First-principles data

formula & symmetry & method & result \\
\hline
NF3·HF & Cm & r2SCANh & net magnetic moment 0.00 μB per atom \\
YPtAsO6 & P312 & DFT (r2SCAN) & computed band gap 2.87 eV \\